Calculated properties

We ran HSE06-D3(BJ)//r2SCAN+rVV10 on FC6H4NH2 adsorbed on a-Al2O3 with an OH site density of 7.2 sites/nm² (lateral cell area: 1.11 nm²) (remark: not checked against measurements; one patch of a glass that a learned potential made; the slab has a lower form) and found that its adsorption energy for molecular (undissociated) adsorption, negative if favourable is -1.49 eV.